{"compound": "Ge(100)-(2×1), with one OH and one H on each dimer, and every OH on the same side of the row", "system": "surface Ge atom (bonded to 3 Ge, and to Cl of the adsorbate; 1.7 Å below the adsorbate-free surface's top heavy atom) beside reacted HCl (split into Cl (on Ge) and H2O (with OH from the slab, with no bond to the surface)), coverage 0.78 per nm²", "method": "PBEsol ΔSCF on r2SCAN+rVV10 geometries", "remark": "a 3p hole stands in for the 3d one; other products may be lower", "core-level Ge 3d5/2 binding energy (from the vacuum level of the adsorbate-free surface, calibrated to one measured line) [eV]": 34.46, "core-level Ge 3d5/2 binding-energy shift (relative to the substrate's own line) [eV]": 0.59}